hydroxylated hexagonal La2O3(0001) surface at a coverage of 10.0 OH nm⁻², C atom (in C6H18N3Zr; bonded to 3 H and N; one of 6 alike) of the adsorbed product of the step O-H* + Zr(NMe2)4 → O-Zr(NMe2)3* + HNMe2, at a coverage of 0.83/nm² by HSE06 ΔSCF on r2SCAN+rVV10 geometries (remark: its lab check passed, but had no case like this; one of several forms of this termination; the surface is metastable, as it has a lower form; the product may have lower forms; a little less sure, as it converged slowly) => C 1s binding energy (referenced to the vacuum level of the adsorbate-free surface, calibrated to one measured line) 288.98 eV
clean m-ZrO2(-111), C atom (in C9H21O3Ti; bonded to H, O and 2 C; one of 3 alike) of reacted Ti(OiPr)4 (split into C9H21O3Ti (on O and Zr) and C3H7O (on Zr)), at a coverage of 0.56/nm² by HSE06 ΔSCF on r2SCAN+rVV10 geometries (remark: its lab check passed, but had no case like this; other products may be lower) => C 1s binding energy (referenced to the vacuum level of the adsorbate-free surface, calibrated to one measured line) 291.64 eV
pristine Pt(111), C atom (in C3H9Si; bonded to 3 H and Si; one of 3 alike) of the adsorbed product of the step SiHMe3 → SiMe3* + H*, at a coverage of 0.94/nm² by PBEsol ΔSCF on r2SCAN+rVV10 geometries (remark: its lab check passed, but had no case like this; the program warned about the relaxation's electronic state; the product may have lower forms) => E_B(C 1s) (E_F = 0, calibrated to one experimental line) 282.89 eV
hydroxylated wurtzite ZnO(10-10), with 3.0 terminal OH, 3.0 bridging OH and 3.0 H2O per nm², C atom (in C2H5S; bonded to 2 H, C and S) of reacted EtSH (split into C2H5S (on Zn) and H2O (with OH from the slab, with no bond to the surface)), coverage 0.75 per nm² by r2SCAN ΔSCF on r2SCAN+rVV10 geometries (remark: its lab check passed, but had no case like this; other products may be lower) => C 1s binding energy (referenced to the vacuum level of the adsorbate-free surface, calibrated to one measured line) 289.71 eV